ordered SrIn2.5Al0.5 (P4/mmm), wavelength: 532, thickness: 10 by DFT-PBEsol → chroma C* 3, planar-surface αs 18 %, light transmittance τv of a layer of thickness 10 nm under daylight illumination 27 %, width of the spectral range with hyperbolic behavior 0.00 eV, polarization contrast in reflectance at 532 nm 0 points
TaWAs4 (Cm), wavelength: 633, thickness: 10 by DFT (r2SCAN) → chroma C* 1, planar-surface αs 54 %, daylight transmission through a film of thickness 10 nm 24 %, width of the spectral range with hyperbolic behavior 0.10 eV
Ti3SnC (Pm-3m), wavelength: 450, thickness: 10 by DFT-PBEsol → chroma C* 7, planar-surface αs 49 %, light transmittance τv of a layer of thickness 10 nm under daylight illumination 26 %, width of the spectral range with hyperbolic behavior 0.00 eV, polarization contrast in reflectance at 450 nm 0 points
TaNbS (P4/nmm), wavelength: 633, thickness: 10 by DFT (r2SCAN) → chroma C* 6, planar-surface αs 40 %, light transmittance τv of a layer of thickness 10 nm under daylight illumination 24 %, width of the spectral range with hyperbolic behavior 0.00 eV, polarization contrast in reflectance at 633 nm 13 points
Sr2Pt (R-3m), wavelength: 633, thickness: 10 by DFT-PBEsol → chroma C* 17, planar-surface αs 51 %, daylight transmission through a film of thickness 10 nm 56 %, width of the spectral range with hyperbolic behavior 0.00 eV
BaPdSb3 (Pm-3m), wavelength: 532, thickness: 10 by DFT-PBEsol → chroma C* 17, planar-surface αs 33 %, light transmittance τv of a layer of thickness 10 nm under daylight illumination 41 %, width of the spectral range with hyperbolic behavior 0.00 eV, polarization contrast in reflectance at 532 nm 0 points
Y5Se4 (I4/m), wavelength: 633, thickness: 10 by DFT-PBEsol → chroma C* 8, planar-surface αs 43 %, light transmittance τv of a layer of thickness 10 nm under daylight illumination 46 %, width of the spectral range with hyperbolic behavior 0.00 eV, polarization contrast in reflectance at 633 nm 2 points, mean absorption cross section per unit volume of a small sphere in water at wavelengths from 400 to 700 nm 37.3 μm² per μm³
C15 CaAl2, wavelength: 250, thickness: 10 by DFT-PBEsol → chroma C* 8, planar-surface αs 33 %, light transmittance τv of a layer of thickness 10 nm under daylight illumination 19 %, width of the spectral range with hyperbolic behavior 0.00 eV, polarization contrast in reflectance at 250 nm 0 points
SrInAl (Pnma), wavelength: 300, thickness: 10 by DFT-PBE → chroma C* 4, planar-surface αs 38 %, light transmittance τv of a layer of thickness 10 nm under daylight illumination 16 %, width of the spectral range with hyperbolic behavior 0.00 eV, polarization contrast in reflectance at 300 nm 11 points
Mg2AuSn2 (P-4m2), wavelength: 633, thickness: 10 by DFT-PBEsol → chroma C* 6, planar-surface αs 31 %, light transmittance τv of a layer of thickness 10 nm under daylight illumination 27 %, width of the spectral range with hyperbolic behavior 0.00 eV, polarization contrast in reflectance at 633 nm 14 points
ZrNbC (Pnma), wavelength: 450, thickness: 10 by DFT-PBEsol → chroma C* 5, planar-surface αs 47 %, light transmittance τv of a layer of thickness 10 nm under daylight illumination 26 %, width of the spectral range with hyperbolic behavior 0.00 eV, polarization contrast in reflectance at 450 nm 13 points
Pd5InGe (P4/mmm), wavelength: 1550, thickness: 10 by DFT (r2SCAN) → chroma C* 3, planar-surface αs 37 %, light transmittance τv of a layer of thickness 10 nm under daylight illumination 21 %, width of the spectral range with hyperbolic behavior 0.00 eV, polarization contrast in reflectance at 1550 nm 5 points
KCo2P2 (I4/mmm), wavelength: 633, thickness: 10 by DFT (r2SCAN) → chroma C* 18, planar-surface αs 57 %, light transmittance τv of a layer of thickness 10 nm under daylight illumination 33 %, width of the spectral range with hyperbolic behavior 0.26 eV, polarization contrast in reflectance at 633 nm 14 points
Ti2NbAu (P42/mmc), wavelength: 633, thickness: 10 by DFT (r2SCAN) → chroma C* 6, planar-surface αs 33 %, light transmittance τv of a layer of thickness 10 nm under daylight illumination 19 %, width of the spectral range with hyperbolic behavior 0.00 eV, polarization contrast in reflectance at 633 nm 1 points, mean absorption cross section per unit volume of a small sphere in water at wavelengths from 400 to 700 nm 14.6 μm² per μm³
NbMo2Si6 (Fmmm), wavelength: 2480, thickness: 10 by r2SCAN+rVV10 → chroma C* 4, planar-surface αs 55 %, light transmittance τv of a layer of thickness 10 nm under daylight illumination 21 %, width of the spectral range with hyperbolic behavior 0.00 eV, polarization contrast in reflectance at 2480 nm 18 points
Y3Sn2Ge3 (Cmcm), wavelength: 633, thickness: 10 by r2SCAN+rVV10 → chroma C* 3, planar-surface αs 43 %, light transmittance τv of a layer of thickness 10 nm under daylight illumination 28 %, width of the spectral range with hyperbolic behavior 0.00 eV, polarization contrast in reflectance at 633 nm 9 points
Li2IrPt (Imm2), wavelength: 633, thickness: 10 by DFT (r2SCAN) → chroma C* 1, planar-surface αs 40 %, daylight transmission through a film of thickness 10 nm 32 %, width of the spectral range with hyperbolic behavior 0.98 eV
hafnium tritelluride (P21/m), wavelength: 633, thickness: 10 by DFT (r2SCAN) → chroma C* 8, planar-surface αs 58 %, daylight transmission through a film of thickness 10 nm 51 %, width of the spectral range with hyperbolic behavior 0.38 eV
NiGeSe (F-43m), wavelength: 633, thickness: 10 by DFT-PBEsol → chroma C* 7, planar-surface αs 40 %, light transmittance τv of a layer of thickness 10 nm under daylight illumination 17 %, width of the spectral range with hyperbolic behavior 0.00 eV, polarization contrast in reflectance at 633 nm 0 points, mean absorption cross section per unit volume of a small sphere in water at wavelengths from 400 to 700 nm 9.2 μm² per μm³
Y2MgGa2 (P4/mbm), wavelength: 633, thickness: 10 by DFT-PBE → chroma C* 5, planar-surface αs 44 %, daylight transmission through a film of thickness 10 nm 32 %, width of the spectral range with hyperbolic behavior 0.00 eV
Sr2GaSiC6 (P-6m2), wavelength: 800, thickness: 10 by DFT-PBEsol → chroma C* 5, planar-surface αs 49 %, light transmittance τv of a layer of thickness 10 nm under daylight illumination 42 %, width of the spectral range with hyperbolic behavior 0.00 eV, polarization contrast in reflectance at 800 nm 29 points
HfZr2B4Cl2 (P-3m1), wavelength: 633, thickness: 10 by DFT (r2SCAN) → chroma C* 3, planar-surface αs 53 %, daylight transmission through a film of thickness 10 nm 35 %, width of the spectral range with hyperbolic behavior 0.43 eV
LiSrBi2Br (P4/nmm), wavelength: 633, thickness: 10 by DFT-PBEsol → chroma C* 16, planar-surface αs 35 %, light transmittance τv of a layer of thickness 10 nm under daylight illumination 73 %, width of the spectral range with hyperbolic behavior 1.32 eV, polarization contrast in reflectance at 633 nm 56 points
SrAu4Zn (Cmmm), wavelength: 827, thickness: 10 by r2SCAN+rVV10 → chroma C* 15, planar-surface αs 25 %, light transmittance τv of a layer of thickness 10 nm under daylight illumination 48 %, width of the spectral range with hyperbolic behavior 0.00 eV, polarization contrast in reflectance at 827 nm 20 points